Simulation summary

[PBEsol ΔSCF on r2SCAN+rVV10 geometries] bare (010) β-Ga2O3, surface Ga atom (bonded to H and 3 O; 0.1 Å above the adsorbate-free surface's top heavy atom) beside the adsorbed product of the step H2 → H* + H* (H2 dissociates at a bond to H), coverage 0.73 per nm² (remark: its lab check passed, but had no case like this; the surface is metastable, as it has a lower form; the product may have lower forms): Ga 2p3/2 chemical shift referenced to the substrate's own Ga 2p3/2 line = 0.14 eV